We ran DFT (LDA) on Fe2MnGeN (space group I4/mcm) (remark: not the ground state; doubtful: it includes the strain energy of another functional's geometry) and found that its enthalpy of formation is -0.40 eV/atom.
When the MgTe(100) surface (space group P4_2/mnm) (d_slab = 7.8 Å) is calculated with WC (remark: doubtful: it includes the strain energy of another functional's geometry), the surface energy per unit area is 0.07 J m⁻².
When KLiMnCl6 (space group P312) is calculated with EV93 (remark: doubtful), the hole effective mass (harmonic mean over directions) is 5.420 m₀.
We ran DFT-PBEsol on the YSeF(11-20) surface (space group P6_3/mmc) (d_slab = 3.9 Å) and found that its valence band maximum below the vacuum level is 6.42 eV.
When hexagonal YInO3 (space group P6_3cm) is calculated with r2SCAN+D3(BJ), the enthalpy of formation is -2.91 eV/atom.
When a Te-for-Si substitution in thortveitite-type Y2Si2O7 (1 of 6 replaced) is calculated with DFT-HSE06, the theoretical largest energy gap near the Fermi level is 4.768 eV and the theoretical E_LUMO − E_HOMO is 4.768 eV.
When an Ir-for-vanadium substitution in V2AlC MAX phase (1 of 16 replaced) is calculated with DFT-HSE06, the average DOS within approximately ±0.4 eV of the Fermi level is 0.362 states/eV per atom.
When GaAlSe3 (space group Cmc2_1) is calculated with HISS+SOC, the effective mass of electrons is 0.38 m₀.
We ran DFT-PBEsol on a La-for-Ba substitution (site 2 of 3) in Ba5Ga (space group P4/mmm) (1 of 20 replaced) and found that its cell parameter a is 4.108 Å, its c is 16.92 Å, its doped-site bond distance d_avg, averaged over the 5 nearest neighbours is 3.209 Å and its lattice volume change on a per-atom basis is -2.287 %.
We ran DFT-r2SCAN on an As-for-S substitution (site 2 of 4) in Ag2ZnSiS4 (space group Pc) (1 of 16 replaced) and found that its total magnetic moment per cell is 1 μB and its largest local spin magnetic moment μ_spin is 0.274 μB.
When the WMn2Ga(110) surface (space group Fm-3m) (d_slab = 4.1 Å) is calculated with DFT-r2SCAN (remark: doubtful), the electron work function is 4.46 eV.
When TiSiGe (space group P2/c) is calculated with DFT-r2SCAN, the enthalpy of formation is -0.44 eV/atom.
When the (110) surface of Sr2P (space group Fd-3m) (11.0 Å film) is calculated with DFT-r2SCAN, the surface energy per unit area is 0.68 J m⁻².
When a Sc-for-Y substitution in perovskite YTiO3 (1 of 8 replaced) is calculated with DFT-HSE06, the theoretical largest energy gap near the Fermi level is 2.889 eV, the theoretical E_LUMO − E_HOMO is 2.064 eV, the total magnetic moment per cell is 8 μB and the largest local spin magnetic moment μ_spin is 0.729 μB. Experiment gives undoped YTiO3 (Pnma) a band gap of 1.0 eV (Mott gap, approximate).
When neutral antisite Ag on the Ni sublattice (site 3 of 3) in La2Ni4AgP3 (space group P-4m2) (30-atom simulation cell) is calculated with WC, the average DOS within approximately ±0.4 eV of the Fermi level is 0.545 states/eV per atom.
We ran DFT-r2SCAN on neutral antisite Ru on the Ti sublattice in TiWRu3Co3 (space group P-4m2) (32-atom simulation cell) and found that its average DOS within approximately ±0.4 eV of the Fermi level is 0.974 states/eV per atom.
We ran MS-B86bl on a two-dimensional crystal of Sn2SSe3 (space group R-3m) (2 monolayers) and found that its electron affinity is 5.21 eV.
We ran r2SCAN+SOC on neutral antisite vanadium on the Ga sublattice in VMnGa (space group I4mm) (27-atom simulation cell) and found that its average DOS within approximately ±0.4 eV of the Fermi level is 0.676 states/eV per atom.
We ran PBE0 on a neutral I vacancy (site 3 of 4) in I (space group C2) (24-atom cell, from the pure elements) (remark: doubtful: it includes the strain energy of another functional's geometry) and found that its ΔE_f is 0.77 eV.
We ran DFT-HSE06 on a neutral Te interstitial in La5Ge2Te (space group Fmmm) (32-atom simulation cell) and found that its average DOS within approximately ±0.4 eV of the Fermi level is 0.675 states/eV per atom.
We ran DFT-r2SCAN on Ta2NbMoSe8 (space group P-6m2) and found that its average DOS within approximately ±0.4 eV of the Fermi level is 0.516 states/eV per atom.
When a Pb-for-Al substitution (site 4 of 4) in Al3P2As (space group P-4m2) (1 of 24 replaced) is calculated with DFT-HSE06, the theoretical largest energy gap near the Fermi level is 1.036 eV and the theoretical E_LUMO − E_HOMO is 0.000 eV.
We ran HSE06+D3(BJ) on TiPt3Se8 (space group P-3m1) and found that its average DOS within approximately ±0.4 eV of the Fermi level is 0.133 states/eV per atom.
When the Sc6Sb5Te(010) surface (space group C2/m) (d_slab = 6.2 Å) is calculated with DFT-PBEsol, the theoretical energy gap is 0.00 eV.
We ran r2SCAN+D3(BJ) on a neutral vacancy on the Ga sublattice in Ti6Ga2O (space group Fm-3m) (36-atom simulation cell) (remark: doubtful: the moment doesn't fit the electron count, so bands are partly filled on this k-mesh) and found that its total magnetic moment per cell is 3.656 μB and its largest local spin magnetic moment μ_spin is 0.175 μB.
When Zr4NiGa (space group I422) is calculated with r2SCAN+rVV10, the enthalpy of formation is -0.39 eV/atom.
We ran v2-sregTM on the Co2Al3(001) surface (space group I4/mmm) (d_slab = 14.1 Å) and found that its electron work function is 3.56 eV.
When LaSc2Ni (space group P4/mmm) is calculated with DFT-PBEsol, the lowest zone-center optical phonon frequency (negative if imaginary) is 81.22 cm⁻¹.
We ran DFT-HSE06 on Mg4NiO5 (space group C2/m) and found that its net magnetization is 0.20 μB per atom.
When a Nb-for-Mg substitution (3-fold site) in hexagonal Mg3BN3 (1 of 24 replaced) is calculated with PBEsol+SOC (remark: doubtful: the moment doesn't fit the electron count, so bands are partly filled on this k-mesh), the total magnetic moment per cell is 2.013 μB, the largest local spin magnetic moment μ_spin is 1.071 μB and the maximum magnitude of the site-projected orbital moment is 0.005 μB.
When the (010) surface of LiP (space group P21/c) (4.9 Å film) is calculated with DFT-HSE06, the valence band maximum below the vacuum level is 4.41 eV.
We ran HLE17 on the Si2GeSn(100) surface (space group Ama2) (slab thickness 6.0 Å, H-passivated) and found that its theoretical E_g^dir is 1.978 eV.